When monoclinic ordered SnS$_{1.5}$Se$_{0.5}$ (#8) is calculated with PET-MAD-S 1.6+D3(BJ) (machine-learned potential), the mean atomic volume is 23.7 Å³/atom.